According to r²SCAN ΔSCF on r²SCAN+rVV10 geometries, a Mo atom (bonded to O and 4 Cl, and to O of the surface) of intact adsorbed MoOCl4 on pristine anatase TiO₂(101) (adsorbate coverage of 0.86 per nm²) (remark: not checked against measurements; partly dissociated, with a bond stretched by over 18%; at best metastable, as a reacted form is lower; less sure for a transition metal in a compound) has an initial-state part of the Mo 3d5/2 BE shift, referenced to Mo bonded to O and 4 Cl in gaseous MoOCl₄ of -0.19 eV.